Calculated properties

trigonal BaIrO6Ti (P312, #149); r2SCAN; average on-site harmonic force constant for barium 77 N/m; average on-site harmonic force constant for titanium 260 N/m; average on-site harmonic force constant for iridium 714 N/m; average on-site harmonic force constant for oxygen 206 N/m
rhombohedral silver indium selenide (R-3m, #166); r2SCAN; average on-site harmonic force constant for silver 30 N/m; average on-site harmonic force constant for indium 87 N/m; average on-site harmonic force constant for selenium 71 N/m
cubic C6V23 (Fm-3m, #225); r2SCAN; average on-site harmonic force constant for vanadium 214 N/m; average on-site harmonic force constant for carbon 205 N/m
Ba2Mn(BO3)2 (R-3m); r²SCAN+U; average on-site harmonic force constant for barium 111 N/m; average on-site harmonic force constant for manganese 131 N/m; average on-site harmonic force constant for boron 587 N/m; average on-site harmonic force constant for oxygen 276 N/m